Simulation summary

Task: estimate the PBEsol result for the (110) surface of Cu2ZrS3 (C2/m) (10.9 Å film).
Answer: electron affinity 4.7 eV

Task: estimate the HSE06 result for Sn8Se7S (P1) (remark: doubtful: it includes the strain energy of another functional's geometry).
Answer: energy of mixing from SnS and SnSe in the Cmc21 structure 1.424 meV/atom

Task: estimate the PBEsol result for a (1 0 0) slab of hafnium palladium silicide HfPd2Si2 (I4/mmm, #139) (5.8-Å-thick slab).
Answer: work function 4.6 eV

Q: What does r2SCAN give for a Pd dopant on a Pt site (Pd_{Pt}) in scandium platinum germanide ScPtGe (Pnma, #62) (1 out of 8)?
A: The density of states within about 0.4 eV of the Fermi level is 0.382 states/eV per atom.

Q: What does N12 give for the (010) surface of PdAgS4 (P2/c) (7.7 Å film) (remark: doubtful: it includes the strain energy of another functional's geometry)?
A: The surface energy is 0.1 J/m².

Q: What does HSE06 give for intermetallic Sc4Rh2AuCu (R-3m, #166)?
A: The density of states within about 0.2 eV of the Fermi level is 0.449 states/eV per atom.

Task: estimate the r2SCAN result for intermetallic Ti2CoCu3Al2 (Pm, #6).
Answer: density of states within about 0.4 eV of the Fermi level 0.643 states/eV per atom

Q: What does TASK give for Be substituting for Al in Nb2AlC MAX phase (P63/mmc) (1 in 8)?
A: The density of states within about 0.4 eV of the Fermi level is 0.321 states/eV per atom.

Q: What does BEEF-vdW give for a neutral Li interstitial in Sb3AsTe3 (C2/m) (42-atom cell, from the pure elements) (remark: doubtful: it includes the strain energy of another functional's geometry)?
A: The defect formation energy is -0.4 eV.

Q: What does r2SCAN give for a neutral Cu vacancy (site 3 of 5) in NiCu15 (P-6m2) (48-atom cell)?
A: The density of states within about 0.4 eV of the Fermi level is 0.359 states/eV per atom.

Q: What does HSE06 give for the gallium aluminum arsenide GaAl7As8 (Pmm2, #25)?
A: The energy of formation is -0.6 eV per atom.

Task: estimate the PBEsol+DMFT result for the lithium iron bromide Li2FeBr4 (Cmmm, #65).
Answer: largest lasting moment of a d shell in the paramagnet 3.879 μB and largest instantaneous moment of a d shell 3.895 μB

Task: estimate the rev-vdW-DF2 result for a (11-20) slab of calcium mercury bromide CaHgBr2 (R-3m, #166) (18.7-Å-thick slab) (remark: doubtful: the result may owe much to the strain of another method's geometry).
Answer: electron affinity 2.7 eV

Task: estimate the r2SCAN+D3(BJ)-ATM result for a Bi dopant on a Ge site (Bi_{Ge}) in gamma-magnesium orthogermanate (1 out of 8).
Answer: substitution energy 3.5 eV

When undoped Ga2O3 (α, corundum, R-3c) is measured, the band gap is 5.1 eV.
Task: estimate the DD-RSH-CAM result for a Se dopant on an O site (Se_{O}) in α-gallium sesquioxide (1 out of 24).
Answer: calculated widest gap near the Fermi level 4.336 eV and calculated gap between filled and empty levels 4.336 eV

Task: estimate the rVV10 result for a two-dimensional crystal of WTaS3Te (Cm, #8) (2-layer) (remark: doubtful).
Answer: work function 5.8 eV

Q: What does r2SCAN+rVV10 give for the iridium nickel selenide IrNiSe4 (C2/m, #12)?
A: The density of states within about 0.2 eV of the Fermi level is 0.366 states/eV per atom.

Q: What does HSE06 give for the (100) surface of Sc4GeS3 (I4/mmm) (7.8 Å film)?
A: The work function is 3.1 eV.

Q: What does HISS+SOC give for a (1 0 0) slab of strontium lead selenide Sr4PbSe5 (I4/m, #87) (14.7-Å-thick slab)?
A: The calculated smallest direct gap is 2.124 eV.

Task: estimate the vdW-DF-cx result for a (100) thin film of intermetallic La3Pd (roughly 7 Å in thickness, outermost La sites occupied by Y).
Answer: work function 2.3 eV

Q: What does HISS give for a (1 0 0) slab of titanium ruthenium cobalt silicide Ti2RuCoSi2 (Pmn21, #31) (7.6-Å-thick slab) (remark: doubtful: it includes the strain energy of another functional's geometry)?
A: The surface energy is 2.8 J/m².

Q: What does HSE06 give for the (100) surface of Fe5O8 (C2/m) (9.5 Å film) (remark: doubtful: the run may have ended in a false, metastable or unconverged electronic or spin state)?
A: The calculated band gap is 1.2 eV.

Task: estimate the PBEsol result for a (1 1 0) slab of titanium carbide Ti6C5 (C2/m, #12) (13.1-Å-thick slab).
Answer: work function 2.7 eV

Task: estimate the HSE12 result for a (1 0 0)-oriented strontium lanthanum gallate surface (I4mm, #107) (9.6-Å-thick slab).
Answer: calculated smallest direct gap 4.320 eV

Q: What does r2SCAN give for W4V2CN5 (P3m1, #156)?
A: The density of states within about 0.4 eV of the Fermi level is 0.358 states/eV per atom.

Q: What does PBEsol give for a (1 1 0)-oriented intermetallic Zr2TaFe surface (P4mm, #99) (8.8-Å-thick slab)?
A: The surface energy is 1.9 J/m².

Task: estimate the r2SCAN+SOC result for the calcium gold zinc silicide Ca2AuZn4Si3 (P-4m2, #115).
Answer: density of states within about 0.4 eV of the Fermi level 0.240 states/eV per atom

Q: What does PBEsol give for zinc tantalate (C2, #5) (remark: doubtful)?
A: The mean electron mass is 1.02 electron masses.

Task: estimate the PBEsol result for a Sb dopant on a Ge site (Sb_{Ge}) (next to 2 C and 2 Ge) in Ge4SiC (I-4m2, #119) (1 out of 20).
Answer: density of states within about 0.4 eV of the Fermi level 0.170 states/eV per atom

Task: estimate the r2SCAN-L result for the calcium scandium zinc sulfide Ca3Sc3ZnS8 (R-3m, #166).
Answer: density of states within about 0.4 eV of the Fermi level 0.261 states/eV per atom

Q: What does PBEsol give for a Te dopant on a P site (Te_{P}) in AlBaP2O8 (P-3m1, #164) (16.7% Te-doped)?
A: The density of states within about 0.4 eV of the Fermi level is 0.498 states/eV per atom.

Q: What does r2SCAN give for a (11-20) slab of lutetium thallium sulfide LuTlS2 (R-3m, #166) (7.7-Å-thick slab)?
A: The ionization potential is 5.1 eV.